When Ta4Pd3Au (Pm) is calculated with BEEF-vdW, the density of states within about 0.2 eV of the Fermi energy is 0.711 states/eV per atom.
We ran CHGNet 0.3.0+D3(BJ) (machine-learned potential) on In5Ga3As5Sb3 (R3m) (-1.2% biaxial strain in the (0001) plane) (remark: doubtful: it relaxed to a cell whose proportions differ from the given one's by over 8%) and found that its strain energy per atom is 0.354 meV per atom and its half-trace of the in-plane stress tensor (compression negative) is -0.212 GPa.
We ran r²SCAN on Hf3FeIr2 (P4/mmm) (in the Hf3FeCo2 lattice) and found that its density of states within about 0.2 eV of the Fermi energy is 0.468 states/eV per atom, its spin polarization near the Fermi level is 51.23 % and its highest spin moment of any atom is 1.663 Bohr magnetons.
When LaGa2Si2 (P-3m1) is calculated with WC, the cell volume per atom is 21.4 Å^3/atom.
We ran DFT-LDA on Au2Pb3 (P63/mmc) and found that its density of states within about 0.2 eV of the Fermi energy is 0.495 states/eV per atom.
We ran AM05 on Sn2GePb5 (Imm2) and found that its density of states within about 0.4 eV of the Fermi energy is 0.250 states/eV per atom.
We ran r²SCAN on AlGaN2 (P3m1) and found that its cell volume per atom is 8.8 Å^3/atom.
We ran DFT-LDA on SrAg2Ga3 (P6/mmm) (remark: doubtful: it includes the strain energy of another functional's geometry) and found that its formation energy per atom is -0.32 eV atom⁻¹.
When VCuTe2 (P21/m) (spins up-down-up-down) is calculated with DFT-LDA, the highest spin moment of any atom is 1.181 Bohr magnetons and the energy relative to the ferromagnetically initialized solution is 16.49 meV per V atom.
When MoRu6Co (Cmm2) (uniaxially strained by -1.6% along [010]) is calculated with r²SCAN, the density of states within about 0.2 eV of the Fermi energy is 0.915 states/eV per atom, the strain energy per atom is 5.711 meV per atom and the uniaxial stress (tension positive) is -8.405 GPa.
We ran MACE-MPA-0 (machine-learned potential) on U3Si (I4/mmm) (remark: without LO-TO splitting) and found that its highest Γ-point phonon frequency is 264 cm-1.
We ran HSE06+D3 on HfZrPdS6 (P1) (-1% equibiaxial strain in (010)) and found that its maximum distance from Pd to its first-shell neighbors is 2.351 angstrom and its lattice strain perpendicular to the (010) planes is 1.546 %.